First-principles data

Calculations on the gas-phase dissociative ionization e⁻ + Me2S2 → CH3SSCH2 + H⁺ + 2 e⁻ (parent molecule: dimethyl disulfide) with r2SCAN-D4//ωB97X-D3(BJ) (remark: not checked against measurements) yield a thermochemical threshold at 0 K of 17.43 eV. With PBE0-D3(BJ)//ωB97X-D3(BJ), we obtain for the gas-phase dissociative ionization e⁻ + InMe2(SMe) → InMe2 + SMe⁺ + 2 e⁻ (remark: not checked against measurements) a thermochemical threshold at 0 K of 12.18 eV.